Calculated properties

With HISS, we obtain for a neutral Sb-site vacancy in tetragonal Ag$_{6}$SnSb in P4/mmm (32-site supercell) a density of states within about 0.4 eV of the Fermi energy of 0.236 states/eV per atom. With HSE, we obtain for a Ge dopant on an In site in orthorhombic LaZn$_{2}$In in Pmma (1-in-8 replacement) a density of states within about 0.4 eV of the Fermi energy of 0.368 states/eV per atom. With r²SCAN+SOC, we obtain for a Cd dopant on an Au site (site 3 of 3) in orthorhombic MgPd$_{2}$Au$_{5}$ in Pbam (1-in-20 replacement) a density of states within about 0.4 eV of the Fermi energy of 0.260 states/eV per atom. With GGA-PBEsol, we obtain for a Zn dopant on a Ga site in hexagonal Ba$_{4}$SrGaAl$_{5}$ in P$\bar{6}$m2 (1-in-4 replacement) a density of states within about 0.4 eV of the Fermi energy of 0.671 states/eV per atom. Calculations on orthorhombic Hf$_{6}$TeS in I222 with AM05 yield a density of states within about 0.4 eV of the Fermi energy of 0.749 states/eV per atom. Calculations on a neutral Pd vacancy in La2PdAgGe2 in P-6m2 (24-atom cell) with HSE yield a density of states within about 0.4 eV of the Fermi energy of 0.395 states/eV per atom. With r²SCAN+D3(BJ), we obtain for monoclinic NbSnS$_{3}$Se in Pm a density of states within about 0.4 eV of the Fermi energy of 0.353 states/eV per atom. With r²SCAN+rVV10, we obtain for hexagonal Mg$_{2}$Sc$_{3}$Ni$_{3}$ in P6$_{3}$/mcm a density of states within about 0.4 eV of the Fermi energy of 0.754 states/eV per atom. Calculations on monoclinic Sr$_{2}$CaPt$_{7}$Si$_{2}$ in C2/m with HSE yield a density of states within about 0.4 eV of the Fermi energy of 0.280 states/eV per atom. Calculations on tetragonal Li$_{2}$Ti$_{2}$Pt$_{2}$AlGa in P4mm with r²SCAN yield a density of states within about 0.4 eV of the Fermi energy of 0.440 states/eV per atom and a mixing enthalpy with respect to P4/nmm LiTiPtGa and P4/nmm LiTiPtAl of 2.177 meV per atom. With rMS-RPBEl, we obtain for a neutral In-on-Ca antisite in Ca2Au3InAl4 in P-4m2 (30-atom cell) a density of states within about 0.4 eV of the Fermi energy of 0.404 states/eV per atom. With optB88-vdW, we obtain for Ta2WMoSe8 in P-6m2 a density of states within about 0.4 eV of the Fermi energy of 0.378 states/eV per atom. With DFT-LDA, we obtain for monoclinic Zr$_{2}$TiSe$_{3}$Te$_{3}$ in Cm a density of states within about 0.4 eV of the Fermi energy of 0.328 states/eV per atom. With DFT-LDA, we obtain for a neutral Si-site vacancy (site 1 of 6) in monoclinic Si$_{6}$C$_{5}$Ge in Pm (24-site supercell) (remark: doubtful: the average over energy may be far from the value at the Fermi level itself, and can even change the other way) a density of states within about 0.4 eV of the Fermi energy of 0.075 states/eV per atom. Calculations on a Na dopant on a Zr site in monoclinic MgZr$_{2}$ in C2/m (1-in-24 replacement) with r²SCAN+SOC yield a density of states within about 0.4 eV of the Fermi energy of 0.759 states/eV per atom. With MS0, we obtain for a Ta dopant on a Nb site (14-fold site) in tetragonal Ti$_{2}$Nb$_{5}$Mo in I4/mmm (1-in-20 replacement) a density of states within about 0.4 eV of the Fermi energy of 1.421 states/eV per atom. With GGA-PBEsol, we obtain for neutral Mg on the Ni site in tetragonal MgRh$_{2}$Ni in I$\bar{4}$m2 (32-site supercell) a density of states within about 0.4 eV of the Fermi energy of 1.054 states/eV per atom. Calculations on a neutral Se-site vacancy (next to 3 Ti) in trigonal TiMo$_{3}$Se$_{2}$Te$_{6}$ in P3m1 (36-site supercell) with rev-vdW-DF2 yield a density of states within about 0.4 eV of the Fermi energy of 0.199 states/eV per atom. With r²SCAN, we obtain for orthorhombic HfWPd$_{2}$Si$_{2}$ in Pmn2$_{1}$ a density of states within about 0.4 eV of the Fermi energy of 0.453 states/eV per atom. With WC, we obtain for Cr4AgZnTe4Se4 in Imm2 a density of states within about 0.4 eV of the Fermi energy of 0.292 states/eV per atom, an electron spin polarization in an energy window around E$_{F}$ of 49.94 % and a max. atomic spin moment m$_{s}$ of 3.278 Bohr magnetons. With r²SCAN, we obtain for a neutral Ge-site vacancy (next to 8 Ti and 2 W) in monoclinic Ti$_{4}$WGe$_{3}$ in C2/c (32-site supercell) a density of states within about 0.4 eV of the Fermi energy of 0.789 states/eV per atom. Calculations on a Zn dopant on a Co site in orthorhombic NbCoB$_{2}$ in Pnma (1-in-8 replacement) with AM05 yield a density of states within about 0.4 eV of the Fermi energy of 0.521 states/eV per atom. With r²SCAN, we obtain for neutral Zr on the Ga site in cubic ZrFeRhGa in F$\bar{4}$3m (32-site supercell) a density of states within about 0.4 eV of the Fermi energy of 0.449 states/eV per atom. With HSE12s, we obtain for a neutral Ba-site vacancy (next to 2 Au and 10 Zn) in orthorhombic Ba$_{2}$AuZn$_{3}$ in Fmmm (36-site supercell) a density of states within about 0.4 eV of the Fermi energy of 0.611 states/eV per atom. Calculations on a Br dopant on an O site in rutile RuO$_{2}$ (1-in-16 replacement) with r²SCAN yield a density of states within about 0.4 eV of the Fermi energy of 0.602 states/eV per atom. With MS-B86bl, we obtain for I substituting for Cl in Rb2NbCl6 in Fm-3m (1 in 24) a density of states within about 0.4 eV of the Fermi energy of 0.816 states/eV per atom. Calculations on a vanadium dopant on a W site (site 2 of 3) in orthorhombic W$_{7}$Mo$_{5}$ in Cmmm (1-in-14 replacement) with GGA-PBEsol yield a density of states within about 0.4 eV of the Fermi energy of 0.547 states/eV per atom. With HSE, we obtain for neutral Sc on the Au site (next to 5 Au, 3 Sc and 2 Zr) in monoclinic ScZr$_{2}$Au$_{6}$ in C2/m (27-site supercell) a density of states within about 0.4 eV of the Fermi energy of 0.406 states/eV per atom. With r²SCAN, we obtain for a neutral Ni-site vacancy (site 2 of 4) in tetragonal CoPd$_{2}$Ni$_{9}$ in P4/mmm (48-site supercell) a density of states within about 0.4 eV of the Fermi energy of 1.096 states/eV per atom, an electron spin polarization in an energy window around E$_{F}$ of -73.65 % and a max. atomic spin moment m$_{s}$ of 2.113 Bohr magnetons. With AM05, we obtain for tetragonal Ta$_{4}$CoP in P4/mcc a density of states within about 0.4 eV of the Fermi energy of 0.741 states/eV per atom. Calculations on a Gd dopant on a La site in tetragonal Mg$_{2}$LaPd$_{2}$ in I4/mmm (1-in-5 replacement) with GGA-PBEsol yield a density of states within about 0.4 eV of the Fermi energy of 0.653 states/eV per atom, an electron spin polarization in an energy window around E$_{F}$ of -21.58 %, a total spin moment m$_{s}$ of the cell of 7.067 Bohr magnetons and a max. atomic spin moment m$_{s}$ of 6.962 Bohr magnetons. With SG4, we obtain for A15 V$_{3}$Pd in Pm$\bar{3}$n a density of states within about 0.4 eV of the Fermi energy of 1.362 states/eV per atom.